Computed values

compound & system & functional & remark & result \\
\hline
a-SiO2 with a surface OH coverage of 4.1 per nm² & reaction O-[C5H13O2Si]* + Ru(EtCp)2 → O-Ru(EtCp)* + [C5H13O2Si]EtCp (Ru(EtCp)2 = bis(ethylcyclopentadienyl)ruthenium) at a full inhibitor layer of trimethoxy(propyl)silane (bound by Si(nPr)(OMe)3 + H* → SiC5H13O2* + CH4O; 2.8 per nm²), lateral cell area: 1.45 nm² & r2SCAN+rVV10 & not checked against measurements; from a constrained structure, not a true saddle; one patch of a glass that a learned potential made; the slab has a lower form & ΔE‡ relative to the separated reactants 5.04 eV; activation barrier from the adsorbed state 5.70 eV \\
clean W(110) surface & reaction Ru(cymene)(chd) → RuC16H20* + H* + H* (in which further bonds part too; Ru(cymene)(chd) = (1,3-cyclohexadiene)(p-cymene)ruthenium), lateral cell area: 1.13 nm² & r2SCAN+rVV10 & this method missed its lab check on barriers; from a constrained structure, not a true saddle & ΔE‡ relative to the separated reactants -3.88 eV \\
amorphous Si3N4 with surface densities of 4.3 NH2 and 4.3 NH per nm² & reaction N-H* + Ru(dmpd)2 → N-Ru(dmpd)* + Hdmpd (Ru(dmpd)2 = bis(2,4-dimethylpentadienyl)ruthenium) at a full inhibitor layer of acetylacetone (enol) (bound by Hacac + NH2* → C5H7O2* + NH3; 3.4 per nm²), lateral cell area: 1.16 nm² & r2SCAN+rVV10 & not checked against measurements; from a constrained structure, not a true saddle; its edge-sharing tetrahedra may be unusually reactive; one patch of a glass that a learned potential made; the slab has a lower form & ΔE‡ relative to the separated reactants 9.03 eV; activation barrier from the adsorbed state 9.71 eV; change in transition-state energy due to the inhibitor (inhibited − uninhibited, most favorable site on each) 8.74 eV \\
a-Al2O3 with a surface OH coverage of 7.2 per nm² & reaction O-H* + MoO2Cl2 → O-MoO2Cl* + HCl at a full inhibitor layer of (dimethylamino)trimethylsilane (bound by SiMe3(NMe2) + H* → SiC3H9* + C2H7N; 2.7 per nm²), less one molecule per cell,, lateral cell area: 1.11 nm² & optB88-vdW//r2SCAN+rVV10 & not checked against measurements; one patch of a glass that a learned potential made; the slab has a lower form & ΔE‡ relative to the separated reactants -0.80 eV; activation barrier from the adsorbed state 0.68 eV; adsorbed-product state energy with respect to the isolated reactants -1.22 eV; ΔE, separated reactants → separated products -0.87 eV \\
bare Ru(0001) & reaction [C4H9S]* + HfCpCl3 → Cl* + [C4H9S]Hf(C5H5)Cl2 (HfCpCl3 = trichloro(cyclopentadienyl)hafnium) at a full inhibitor layer of butanethiol (bound by BuSH → C4H9S* + ½ H2; 5.7 per nm²), less one molecule per cell,, 1.57 nm² cell & r2SCAN+rVV10 & not checked against measurements; from a constrained structure, not a true saddle & ΔE‡ relative to the separated reactants 0.92 eV; activation barrier from the adsorbed state 1.51 eV \\
clean TiN(100) surface & reaction [C2H3O2]* + HfCl4 → Cl* + [C2H3O2]HfCl3* at a full inhibitor layer of acetic acid (bound by AcOH → C2H3O2* + ½ H2; 5.6 per nm²), lateral cell area: 1.78 nm² & rev-vdW-DF2//r2SCAN+rVV10 & not checked against measurements; from a constrained structure, not a true saddle & ΔE‡ relative to the separated reactants 1.16 eV; activation barrier from the adsorbed state 1.44 eV \\
clean Cu(111) surface & reaction [C5H9O2]* + Hf(NMe2)4 → NMe2* + [C5H9O2]Hf(NMe2)3* (Hf(NMe2)4 = tetrakis(dimethylamido)hafnium) at a full inhibitor layer of pivalic acid (bound by tBuCOOH → C5H9O2* + ½ H2; 3.4 per nm²), less one molecule per cell,, lateral cell area: 1.48 nm² & rev-vdW-DF2//r2SCAN+rVV10 & not checked against measurements; an unconfirmed saddle & ΔE‡ relative to the separated reactants 0.41 eV; activation barrier from the adsorbed state 1.33 eV \\
Si(100)-(2×1) with H-Si-Si-H surface dimers (one H per dimer atom) & reaction Si-H* + MoOCl4 → Si-Cl* + MoHOCl3, lateral cell area: 1.18 nm² & rev-vdW-DF2//r2SCAN+rVV10 & r2SCAN+rVV10 missed its lab check on barriers & ΔE‡ relative to the separated reactants 0.08 eV \\
a-HfO2 with a surface OH coverage of 6.7 per nm² & reaction [C6H6N]* + MoCl5 → Cl* + [C6H6N]MoCl4 at a full inhibitor layer of aniline (bound by aniline + OH* → C6H6N* + H2O; 4.2 per nm²), lateral cell area: 1.19 nm² & rev-vdW-DF2//r2SCAN+rVV10 & not checked against measurements; from a constrained structure, not a true saddle; one patch of a glass that a learned potential made & ΔE‡ relative to the separated reactants 0.53 eV \\
bare Pt(111) & reaction MoCp2H2 → MoH(C5H5)2* + H* (MoCp2H2 = bis(cyclopentadienyl)dihydridomolybdenum), 1.07 nm² cell & r2SCAN+rVV10 & this method missed its lab check on barriers; its electronic state is in doubt & ΔE‡ relative to the separated reactants -2.36 eV \\
hydrogenated amorphous silicon carbide (SiC:H) with 42% H (modelled as Si40C44H60) & reaction Si-H + H2 → Si-H + H2 of one molecule with one Si-H bond, at one 1.48 Å bond picked as typical, with the attacked Si bonded to H at 1.48, C at 1.84, C at 1.88 and C at 1.95 Å, and the leaving H to 1 Si & r2SCAN+rVV10 & barely checked against measurements; the glass is a bond-switching model; other bonds change too; probably about 0.2 eV too low, to judge by coupled cluster on molecules & barrier height ΔE‡ relative to the infinitely separated molecule and glass 2.79 eV; energy barrier relative to the most stable pre-reaction complex at the bond 2.70 eV \\
Si27C18O45H54 model of porous organosilicate glass (SiCOH) with two methyls for every three silicon atoms & reaction Si-CH3 + HCl → Si-Cl + CH4 of one molecule with one Si-CH3 bond, one bond chosen for product stability, 1.84 Å long, coordination 3 O + 1 C at the attacked Si and 3 H + 1 Si at the leaving C, angles to the bond at that C 110°, 111°, 111° & r2SCAN on r2SCAN+rVV10 geometries & barely checked against measurements; the glass is a bond-switching model; probably about 0.2 eV too low, to judge by coupled cluster on molecules & barrier height ΔE‡ relative to the infinitely separated molecule and glass 1.77 eV; energy barrier relative to the most stable pre-reaction complex at the bond 2.02 eV \\